Computed values

According to r2SCAN+rVV10, Rb2Na2BaSb2 [R-3m] has a Rb 4p orbital occupancy per atom of 6.0, a rubidium 4p band centre (filled states only, valence band top at zero) of -12.34 eV, a Ba 5p orbital occupancy per atom of 6.0, a barium 5p band centre (filled states only, valence band top at zero) of -13.64 eV, a Sb 5s orbital occupancy per atom of 1.8 and an antimony 5s band centre (filled states only, valence band top at zero) of -7.65 eV. According to r2SCAN+U, Li3Ni(CO3)(PO4) [P21/m] has an O 2p orbital occupancy per atom of 5.0 and an oxygen 2p band centre (filled states only, valence band top at zero) of -3.25 eV.